Simulation summary

Task: estimate the PBE+D3(BJ) result for 2H-NbS2 (P63/mmc).
Answer: volume 18.7 Å³ per atom